near-interfacial V_O defect with one N atom added, a-SiO2 on a-InGaZnO4, model #2, depth in a-InGaZnO4 = 0.5 Å, relative to interface 2 | TASK (remark: one site in one model; the glass itself may hold the carrier; the same calculation in HSE06 missed its lab check) | ε(+1/-1) − E_VBM, a-InGaZnO4: 0.41 eV